Computed values

According to rev-vdW-DF2, Ru(0001) with adsorbed CH3CHI has an adsorbate net charge from Bader charge analysis of 0.05 e, an adsorption-induced work function shift Δφ for a surface area of 1.02 nm² per adsorbate of -0.98 eV and a largest harmonic frequency of the adsorbed species of 3127 1/cm.